Calculated properties

TiRuRhSb (I-4m2) | DFT (r2SCAN) | E_form -0.60 eV per atom
Co(BF4)2 (C2/c) | r2SCAN+U+rVV10 | hole effective mass along the c axis 14 m_0
Ce2Ni3CuSi4 (P-4m2) | DFT (r2SCAN) | Ce 5d PDOS per atom integrated over occupied states 2.6 | occupied Ce 5d band center relative to the Fermi level -2.93 eV | Ce 4f PDOS per atom integrated over occupied states 1.0 | occupied Ce 4f band center relative to the Fermi level -0.69 eV | Ni 3d PDOS per atom integrated over occupied states 8.8 | occupied Ni 3d band center relative to the Fermi level -2.39 eV
tetragonal Fe₂MnGa (I4/mmm) | DFT (r2SCAN) | unscreened plasma frequency 6.02 eV | rms band velocity at the Fermi level 4.26 ×10⁵ m/s | bulk resistivity × electron mean free path 8.53 ×10⁻¹⁶ Ω m² | lowest plasma frequency ωp 5.97 eV | largest intraband plasma frequency 6.04 eV | product of resistivity and electron mean free path along the most favourable axis 8.07 ×10⁻¹⁶ Ω m²